Within DFT-PBEsol, L21 AlFe2Mn (uniaxial strain ε = +0.8% along [110]) (remark: not the ground state) is found to have a mean atomic volume of 11.0 Å³/atom.
Within MACE-MPA-0 (machine-learned potential), trigonal HgCd5S6 (space group P-3m1, trigonal) is found to have a mean atomic volume of 21.1 Å³/atom.